DFT results

HSE gives a Ga_Al-N_i pair in wurtzite aluminum nitride (space group P6_3mc, #186) (charge +1, spin 1, about Cs symmetry, nucleus: Al with 4 N at 1.85 to 1.90 Å, 1.9 Å from the atom with the most spin) (remark: the isotropic part lacks core polarization) a principal ²⁷Al hyperfine value (smallest in size) of 16.9 MHz, a principal ²⁷Al hyperfine value (middle in size) of 17.1 MHz and a principal ²⁷Al hyperfine value (largest in size) of 29.9 MHz.
HSE gives La on Al's site next to Zr on Al's site in alpha-Al2O3 (space group R-3c) (charge +2, spin 1/2, about C1 symmetry, nucleus: Al with 6 O at 1.77 to 2.24 Å, 2.24 Å from the atom with the most spin) (remark: the isotropic part lacks core polarization) a principal ²⁷Al hyperfine value (smallest in size) of -19.2 MHz, a principal ²⁷Al hyperfine value (middle in size) of -19.9 MHz and a principal ²⁷Al hyperfine value (largest in size) of -20.6 MHz.